Calculations on a surface O atom (bonded to H and 2 Zn; accepting an H bond from O; 0.3 Å above the adsorbate-free surface's top heavy atom) beside reacted HCl (split into Cl (on Zn) and H (on O)) on hydroxyl-terminated wurtzite ZnO(0001) with bridging OH at a surface density of 5.6 nm⁻² (surface coverage 0.92 nm⁻²) with r2SCAN ΔSCF on r2SCAN+rVV10 geometries (remark: its lab check passed, but had no case like this; the slab has an unscreened polarization field; the slab's own field lowers the top's lines by roughly 0.2 eV against the substrate's; other products may be lower) yield a core-level O 1s binding energy (from the vacuum level of the adsorbate-free surface, calibrated to one measured line) of 534.73 eV, a core-level O 1s binding-energy shift (relative to the substrate's own line) of 1.46 eV and an initial-state part of the O 1s shift (relative to the substrate's own line) of 0.32 eV.
With HSE06, we obtain for Rh on Mg's site in rutile MgF2 [P42/mnm] a zero phonon line (electron capture at charge +1) of 4.82 eV, a relaxation energy (electron capture at charge +1) of 2.31 eV, a mean phonon energy (electron capture at charge +1) of 70 meV, a lower bound on the Huang Rhys factor (electron capture at charge +1) of 33.0, a classical barrier to nonradiative capture (electron capture at charge +1) of 0.68 eV and an emission peak if radiative (electron capture at charge +1) of 2.51 eV.
With r2SCAN, we obtain for a Si dangling bond (backed by three Si, a centre of the Pb family) near the interface of SiO2 on Si0.75Ge0.25(110) with the in-plane lattice parameter of the Si0.75Ge0.25 fixed to that of Si (0.9 Å into the Si0.75Ge0.25 from interface 1, total charge -1, reaction: Si-H + H in a bond of the channel → bare Si + H2) (remark: one path at one site in one model; the bonds that change differ from those named; only H's modes are counted; the same calculation in HSE06 missed its lab check) a zero-point correction to the forward barrier (with hydrogen) of -0.121 eV, a zero-point correction to the forward barrier (with deuterium) of -0.086 eV, a zero-point correction to the reverse barrier (with hydrogen) of -0.057 eV, a zero-point correction to the reverse barrier (with deuterium) of -0.040 eV, a zero-point correction to the reaction energy (with hydrogen) of -0.065 eV and a zero-point correction to the reaction energy (with deuterium) of -0.046 eV.
Calculations on the reaction SiH2I2* → SiHI2* + H* on Si-terminated MnP-type RhSi(011) (axes b < a < c) precovered with 8.8 Cl per nm² (1.58 nm² cell) with harmonic transition-state theory on optB88-vdW//rev-vdW-DF2 (remark: the same calculation in rev-vdW-DF2 missed its lab check on clean surfaces' barriers; no saddle, and the path may rise further) yield a log10 of the forward rate constant in s⁻¹ (200 °C) of 8.0, a log10 of the forward rate constant in s⁻¹ (300 °C) of 8.9, a log10 of the forward rate constant in s⁻¹ (400 °C) of 9.5 and a log10 of the backward rate constant in s⁻¹ (300 °C, per site at unit coverages) of 1.1.
With RPBE//rev-vdW-DF2, we obtain for Al(N,N'-diisopropylacetamidinate)Cl2* → AlCl2* + N,N'-diisopropylacetamidinate* on Al-terminated Ni2Al3(10-11) (iPr-amd: N,N'-diisopropylacetamidinate) (remark: the reactant is unbound in this method, so this means little) an activation barrier from the adsorbed reactant of 0.43 eV.
With LDA, we obtain for α-PbO2-type TiO2 with 1 Sr for Ti and 1 O vacancy in 12 formula units (lowest arrangement found, stress-free) (remark: the same calculation in r2SCAN+rVV10 missed its lab check; the rutile cell is probably only metastable; the rutile cell is partly reconstructed; the rutile cell can't hold a distortion that may lower it; the α-PbO2-type cell is partly reconstructed; these methods wrongly put other TiO2 phases below rutile; the α-PbO2-type cell's phonons weren't tested) an energy relative to the rutile phase of -33.3 meV per formula unit.
Calculations on the Ba-Ti pair (Ba_Hf–Ti_Hf) in monoclinic HfO2 (charge -3, spin 1/2, about C1 symmetry, nucleus: Hf with 7 O at 2.03 to 2.26 Å, 3.34 Å from the atom with the most spin) with r2SCAN on HSE06 geometries yield a net spin on the atom (in its Voronoi cell) of 0.007 electrons.
With harmonic transition-state theory on optB88-vdW//rev-vdW-DF2, we obtain for on-surface decomposition Al(N(CH3)3)* → Al* + N(CH3)3* over Al/Ru-terminated RuAl(110) (remark: the same calculation in rev-vdW-DF2 missed its lab check on barriers) a log10 of the forward rate constant in s⁻¹ (200 °C) of 6.1, a log10 of the forward rate constant in s⁻¹ (300 °C) of 7.3, a log10 of the forward rate constant in s⁻¹ (400 °C) of 8.2 and a log10 of the backward rate constant in s⁻¹ (300 °C, per site at unit coverages) of 8.8.